First-principles data

Within r2SCAN+rVV10, the (111) surface of Ag2CdSnSeS3 (space group Cm) is found to have a γ<sub>surf</sub> of 0.53 J m-2. Within r2SCAN, the (0 0 1) surface plane of Co3 Cu1 Dy3 (space group Cmcm) is found to have a γ<sub>surf</sub> of 1.47 J m-2. Within r2SCAN+rVV10, the (1 0 0) surface plane of Ge1 N2 Sr1 (space group P2<sub>1</sub>/c) is found to have a γ<sub>surf</sub> of 0.76 J m-2. Within r2SCAN, the (0001) surface of Y7In8GaTe16 (space group R-3m) is found to have a γ<sub>surf</sub> of 0.15 J m-2. Within r2SCAN+rVV10, the (10-11) surface plane of In2 Te6 Zn3 (space group R3) is found to have a γ<sub>surf</sub> of 0.52 J m-2. The (1 1 1) surface plane of Sc1 Si2 Zr2 (space group P4/mbm) was studied in r2SCAN+rVV10, where its γ<sub>surf</sub> equals 2.12 J m-2. The (101) surface of MnIn3Al8Sb12 (space group P1) was studied in r2SCAN+rVV10, where its γ<sub>surf</sub> equals 0.68 J m-2. Within r2SCAN, the (0001) surface of L11 PdPt (space group R-3m) is found to have a γ<sub>surf</sub> of 1.61 J m-2.